Calculated properties

Within LDA on r2SCAN+rVV10 geometries, a freestanding (011)-oriented HfO2 thin film 8 cation layers thick, cut from the ferroelectric orthorhombic Pca2_1 phase (uncapped clean surfaces, c-axis polar) (remark: not checked against measurements; it may have no barrier to the lower form; only metastable) is found to have an E_vac at the face with positive polarisation charge referenced to E_vac at the face with negative polarisation charge of -1.86 eV.